Computed values

According to PBEsol+U, CuV2O6 [P-1] (+2% uniaxial strain along [001]) has a magnetization M of 0.11 μ_B/atom.
According to r2SCAN meta-GGA, gamma-MnS (magnetic configuration: parallel) has a magnetization M of 2.50 μ_B/atom.
At the r2SCAN+SOC level, FeO [I4/mmm] (on the lattice of FeN) shows a magnetization M of 0.00 μ_B/atom.
At the DFT-LDA level, K2ReF6 [P-3m1] shows a magnetization M of 0.33 μ_B/atom.